Calculated properties

| formula | case | theory | remark | electric quadrupole coupling constant C_Q of the O-17 nucleus [MHz] | asymmetry parameter of the nuclear quadrupole interaction |
|---|---|---|---|---|---|
| amorphous-phase InGaZnO$_4$ | O atom (bonded to 3 In and 1 Zn; 3.56 Å from the defect) (the higher in coupling of 2 such) at interstitial H (charge -1; as H on metal; nearest metals In at 1.7 Å, Ga at 1.9 Å, Ga at 2.9 Å, In at 3.4 Å and In at 3.5 Å) | DFT (r2SCAN) | such values missed their lab check; a learned potential made the glass; usually not the lowest form at this charge | 3.08 | 0.60 |